Simulation summary

Crystal & Case & Method & Remark & Result \\
\hline
a-SiO$_{2}$ with 4.1 OH/nm² & reaction OH* + MeSO3H → O3SMe* + H2O (surface group's replacement), in-plane supercell area 1.45 nm² & ωB97M-V//r²SCAN+rVV10 with a CCSD(T) cluster correction & not checked against measurements; one patch of a glass that a learned potential made & reactant adsorption energy (negative if bound) -1.13 eV; reaction energy ΔE, separated reactants → separated products -0.43 eV; reaction energy ΔE, separated reactants → adsorbed products (before desorption) -0.93 eV; desorption energy E$_{des}$ (gaseous product) 0.50 eV \\
elementary step SiHN(C(CH$_{3}$)(NCH$_{3}$))(CH$_{3}$)* → SiH* + Me-amd* on the (10-15) surface of ruthenium & Me-amd: N,N'-dimethylacetamidinate & rev-vdW-DF2 & this method missed its lab check; a lower path, on which other bonds change too, may exist & E$_{a}$ from the adsorbed reactant 0.89 eV \\
underdense amorphous InGaZnO$_{4}$ of density 5.53 g/cm³ & O atom (bonded to 2 In and 2 Zn; 2.58 Å from the defect) at an O vacancy holding two H (charge 0; as two H on metals; the missing O was bonded to 2 In, 1 Ga and 1 Zn; nearest metals Ga at 1.7 Å, Zn at 2.1 Å, In at 2.5 Å, In at 2.8 Å and Ga at 2.9 Å) & HSE06 on r²SCAN geometries & such values missed their lab check; a learned potential made the glass & ¹⁷O QCC (C_Q) -1.96 MHz \\
freestanding (001)-oriented HfO$_{2}$ thin film 4 cation layers thick, cut from the ferroelectric orthorhombic Pca2_1 phase & c-axis polarization, per 26 Å² cell: 1 extra OH⁻ on the positive side, 1 extra H⁺ on the negative side & HSE06 on r²SCAN+rVV10 geometries & not checked against measurements & E$_{surf}$ (mean of both faces, relative to the crystal and free H2O at 0 K) 1.26 J/m²; E$_{form}$ from bulk monoclinic P21/c and free molecular H$_{2}$O at 0 K 587.1 meV per cation; ΔE$_{bulk}$ of the parent phase relative to the m-phase (P21/c) 72.4 meV per cation \\